Calculated properties

crystal & symmetry & functional & lowest q = 0 optical phonon frequency ν$_{opt}$ (minus sign if imaginary) [cm-1] \\
\hline
NbSn$_{2}$Te$_{2}$ & I4/mmm, No. 139 & rVV10 & 56.11 \\